Q: What does r2SCAN+SOC give for a neutral N-on-C antisite defect (site 1 of 2) in Zr5C4N (Immm, orthorhombic) (30-atom supercell, referenced to the pure elements) (remark: doubtful: it includes the strain energy of another functional's geometry)?
A: The formation enthalpy is -1.95 eV.

Q: What does DFT (PBEsol) give for WCr (Pm-3m, cubic)?
A: The density of states N(E) averaged over approximately EF ± 0.4 eV is 0.559 states/eV per atom.

Q: What does hybrid DFT (HSE06) give for an Au atom occupying a Pd lattice site in HfPdCuIn (F-43m, cubic) (on 1 of 8 sublattice sites)?
A: The substitutional energy is 0.77 eV.

Task: estimate the DFT (PBEsol) result for a neutral Cs monovacancy in cesium hexachloroantimonate(V) (CsSbCl6) (R-3, rhombohedral) (supercell of 32 atoms).
Answer: net spin magnetic moment per cell 0.998 Bohr magnetons and largest local spin magnetic moment μ_spin 0.044 Bohr magnetons